Simulation summary

GeSiO4 (P2_1), (0 0 1)-oriented surface, film thickness 14.0 Å / SevenNet-l3i5 (machine-learned potential) / γ_surf 1.42 J m⁻²
Cu2CdTiS4 (I-42m), (1 0 0)-oriented surface, film thickness 13.6 Å / r²SCAN (remark: doubtful: it includes the strain energy of another functional's geometry) / γ_surf 0.85 J m⁻²
monoclinic ZrO2, (0 1 0)-oriented surface, film thickness 7.9 Å / vdW-DF-cx / γ_surf 2.71 J m⁻²; vs experimental value: ZrO2 (monoclinic, P21/c): mean surface energy = 1.9 J/m² (surface enthalpy, derived from calorimetric data)
Na2LiGa3S3Se3 (P31m), (10-10)-oriented surface, film thickness 5.6 Å / GGA-PBE (remark: doubtful: the cells may differ in a second way, such as a distortion that only some of them made, so their differences needn't come from the stated change) / γ_surf 0.11 J m⁻²
brookite TiO2 (Pbca), (010) surface, 9.3 Å film / SevenNet-l3i5 (machine-learned potential) / γ_surf 0.78 J m⁻²; vs experimental value: TiO2 (brookite, Pbca): mean surface energy = 1 J/m² (calorimetry)
rocksalt YN (Fm-3m), (1 1 0)-oriented surface, film thickness 8.6 Å / PET-OMAD-S (machine-learned potential) / γ_surf 2.45 J m⁻²
Pb3C2Ge (P3m1), (11-20) surface, 7.8 Å film / GGA-PBEsol / γ_surf 0.62 J m⁻²
HfZr3N4 (Imm2), (100) surface, 4.7 Å film / r²SCAN / γ_surf 2.60 J m⁻²
AlCo (P-6m2), (11-20)-oriented surface, film thickness 5.4 Å / MEAM (force field) / γ_surf 1.97 J m⁻²
Ag4WO4 (I4/mmm), (0 0 1)-oriented surface, film thickness 4.8 Å / PET-OMat-S (machine-learned potential) / γ_surf 0.23 J m⁻²
CrB-type NiB, (0 0 1)-oriented surface, film thickness 7.4 Å / PET-OMat-S (machine-learned potential) / γ_surf 2.43 J m⁻²
stishovite (SiO2), (1 1 0)-oriented surface, film thickness 14.7 Å / SevenNet-0+D3(BJ) (machine-learned potential) / γ_surf 1.66 J m⁻²; vs experimental value: SiO2 (phase not stated): mean surface energy = 0.3 J/m²
InGaS3 (R32), (10-10)-oriented surface, film thickness 3.7 Å / GGA-PBEsol / γ_surf 0.13 J m⁻²
Ni2Ge (P6_3/mmc), (11-20)-oriented surface, film thickness 7.9 Å / GGA-PBEsol / γ_surf 1.52 J m⁻²
CdHgZn2S4 (Cm), (0 1 0)-oriented surface, film thickness 7.9 Å / GGA-PBE (remark: doubtful: it includes the strain energy of another functional's geometry) / γ_surf 0.30 J m⁻²
NbRuCoAl (P4mm), (1 1 0)-oriented surface, film thickness 4.3 Å / GGA-PBE (remark: doubtful: it includes the strain energy of another functional's geometry) / γ_surf 1.79 J m⁻²
AgIn (C2/m), (1 0 0)-oriented surface, film thickness 9.8 Å / vdW-DF-C09 / γ_surf 0.75 J m⁻²
trigonal Te (P3_121), (0001)-oriented surface, film thickness 6.0 Å / BLYP (remark: doubtful: it includes the strain energy of another functional's geometry) / γ_surf -0.01 J m⁻²
pyrite-type AuSb2, (0 0 1)-oriented surface, film thickness 13.6 Å / MACE-MPA-0 (machine-learned potential) / γ_surf 0.34 J m⁻²
Ni2Al5 (C2/m), (1 1 0)-oriented surface, film thickness 10.6 Å / PET-OMat-S (machine-learned potential) / γ_surf 1.27 J m⁻²
WTiN2 (P-3m1), (10-10)-oriented surface, film thickness 7.4 Å / SevenNet-l3i5 (machine-learned potential) / γ_surf 1.68 J m⁻²
In6SbAs2P3 (P31m), (10-10)-oriented surface, film thickness 13.0 Å / PET-MAD-S 1.6 (machine-learned potential) / γ_surf 0.53 J m⁻²
Ag, (1 1 1)-oriented surface, film thickness 12.0 Å / PET-OMAD-S (machine-learned potential) / γ_surf 0.99 J m⁻²; vs experimental value: Ag (Fm-3m): mean surface energy = 1.14 J/m² (crystal-vapor)
GaAs, (1 1 0)-oriented surface, film thickness 14.1 Å / RPBE (remark: doubtful: it includes the strain energy of another functional's geometry) / γ_surf 0.45 J m⁻²; vs experimental value: surface energy = 0.86 J/m² (zinc-blende, (110) face)